Computed values

- Ti2Nb5 (C2/m): PBE DOS within ~0.2 eV of EF 1.573 states/eV per atom
- Li4SrSe2Br2 (P4/mmm, No. 123), substitutional Te on the Se site, 1 in 8: PBEsol lattice parameter a 4.524 Å, c-axis length 11.33 Å, average nearest-neighbor distance at the 4-coordinate dopant site 2.637 Å, change in cell volume per atom 2.168 %
- Ta2NbC3 (tantalum niobium carbide) (C2/m, No. 12), (100) face, 13.3 Å film: PET-OMAD-S (machine-learned potential) specific surface energy 1.57 J m-2
- Heusler VMn2Al (Fm-3m), (110) surface, 8.2 Å film: PBE (remark: doubtful) specific surface energy 2.37 J m-2
- HfTiGe2Si2 (C2, No. 5), (100) face, 6.6 Å film: PBEsol calculated E_gap 0.00 eV
- InS (indium sulfide) (C2/m, No. 12), nanosheet, 5 layers: PET-OMat-S+D3(BJ) (machine-learned potential) energy of cleavage 0.62 J m-2
- Ga2TeSe (R3m, No. 160), nanosheet, 2 layers: SCAN (remark: doubtful) ionization energy 4.92 eV
- Sc2Ge2S5 (P-3m1, No. 164), nanosheet, 2 layers: HSE03 electron affinity (EA) 4.87 eV
- GaBNP (Pmn2_1, No. 31): SCAN (remark: doubtful: it includes the strain energy of another functional's geometry) heat of formation -0.47 eV per atom
- fcc Ru, (001) face, 3.8 Å film: PBE mean nearest-neighbour (NN) spacing 2.517 Å, distance between the top and bottom atomic planes of the slab 1.646 Å, minimum interatomic distance 2.517 Å
- intermetallic Fe2Co3Ni3 (P-4m2, No. 115): PET-OMat-S (machine-learned potential) VRH shear modulus G 87.06 GPa, aggregate Young's modulus Y (VRH) 224.1 GPa, C11 235.6 GPa, C12 135.6 GPa, C13 149.3 GPa, C33 237.7 GPa
- intermetallic PtCu4 (R-3m, No. 166): MEAM (force field) (remark: without LO-TO splitting) highest optical phonon frequency at Γ 210 cm^-1